{"compound": "K2WO4", "space_group": "C2/m", "system": "neutral W vacancy, 28-atom cell", "method": "r2SCAN meta-GGA", "average outward breathing displacement of the defect's nearest neighbours [angstrom]": -0.599, "maximum change in position of a host atom [angstrom]": 1.246}
{"compound": "inverse spinel magnesium gallate", "space_group": "No. 74", "system": "neutral gallium-on-magnesium antisite (GaMg), 28-atom cell", "method": "DFT (PBEsol)", "average outward breathing displacement of the defect's nearest neighbours [angstrom]": -0.051, "maximum change in position of a host atom [angstrom]": 0.060}
{"compound": "Zr5CN4", "space_group": "No. 12", "system": "neutral vacant zirconium site (VZr) (next to 6 N), 30-atom cell", "method": "r2SCAN meta-GGA", "average outward breathing displacement of the defect's nearest neighbours [angstrom]": 0.134, "maximum change in position of a host atom [angstrom]": 0.156}
{"compound": "ordered W0.5Mo0.5SSe", "space_group": "No. 156", "system": "neutral vacant selenium site (VSe) (site 4 of 4), 36-atom cell", "method": "PBE+D3(BJ)", "average outward breathing displacement of the defect's nearest neighbours [angstrom]": -0.028, "maximum change in position of a host atom [angstrom]": 0.037}
{"compound": "Hf2CN", "space_group": "No. 10", "system": "neutral vacant hafnium site (VHf) (site 4 of 4), 24-atom cell", "method": "r2SCAN meta-GGA", "average outward breathing displacement of the defect's nearest neighbours [angstrom]": 0.092, "maximum change in position of a host atom [angstrom]": 0.123}
{"compound": "ordered MoSSe0.5Te0.5", "space_group": "No. 156", "system": "neutral vacant sulfur site (VS) (site 2 of 2), 24-atom cell", "method": "PBE+D3(BJ)", "average outward breathing displacement of the defect's nearest neighbours [angstrom]": -0.009, "maximum change in position of a host atom [angstrom]": 0.075}
{"compound": "CuAl2-type Zr2Ni", "system": "neutral vacant nickel site (VNi), 24-atom cell", "method": "DFT (PBE)", "average outward breathing displacement of the defect's nearest neighbours [angstrom]": 0.005, "maximum change in position of a host atom [angstrom]": 0.073}
{"compound": "Zr4Co7Si6", "space_group": "No. 229", "system": "neutral vacant zirconium site (VZr), 34-atom cell", "method": "r2SCAN meta-GGA", "average outward breathing displacement of the defect's nearest neighbours [angstrom]": -0.079, "maximum change in position of a host atom [angstrom]": 0.154}